Task: estimate the rev-vdW-DF2 result for SiF3CH3* → CH3* + SiF3* on Mo(110) (remark: this method missed its lab check; the saddle is mainly another motion than the bond's breaking).
Answer: activation barrier from the adsorbed reactant 0.43 eV and energy of the transition state relative to the gas-phase reactant 0.11 eV

Task: estimate the r²SCAN+rVV10//rev-vdW-DF2 result for the reaction CCHCHCH(C)O* → CCHCHCHO* + C* on Ru(10-11) (remark: the same calculation in rev-vdW-DF2 missed its lab check).
Answer: activation barrier from the adsorbed reactant 0.67 eV

Q: What does r²SCAN+rVV10//rev-vdW-DF2 give for the reaction cyclo[CH2CHCHCHCHCH]* → C6H6* + H* on Rh(111) (remark: the same calculation in rev-vdW-DF2 missed its lab check; the slab's lower magnetic state isn't used)?
A: The activation barrier from the adsorbed reactant is 0.33 eV.